Within r2SCAN+U, the (11-23) facet of rhombohedral HgTiO3 (R-3, rhombohedral) (on: cation) is found to have an adsorption energy of H2O on a metal or metalloid ion of -0.74 eV, an adsorption energy of NH3 on a metal or metalloid ion of -0.83 eV and an adsorption energy of H2O on a metal or metalloid ion less that of NH3 of 0.09 eV.
The (10-14) facet of rhombohedral GaRh3O6 (R-3, rhombohedral) (on: cation) was studied in r²SCAN, where its adsorption energy of H2O on a metal or metalloid ion equals -1.46 eV, its adsorption energy of NH3 on a metal or metalloid ion equals -1.97 eV and its adsorption energy of H2O on a metal or metalloid ion less that of NH3 equals 0.52 eV.
Within r2SCAN+U, the (100) surface of Co2Fe3(BO3)5 (C2/c) (on: cation) is found to have an adsorption energy of H2O on a metal or metalloid ion of -1.03 eV, an adsorption energy of NH3 on a metal or metalloid ion of -1.40 eV and an adsorption energy of H2O on a metal or metalloid ion less that of NH3 of 0.37 eV.
The (10-1) facet of monoclinic ScMo2O6 (P21, monoclinic) was studied in r2SCAN+U, where its adsorption energy of H2O on a metal or metalloid ion equals -1.37 eV, its adsorption energy of CO on a metal or metalloid ion equals -0.66 eV and its adsorption energy of CO on a metal or metalloid ion less that of H2O equals 0.71 eV.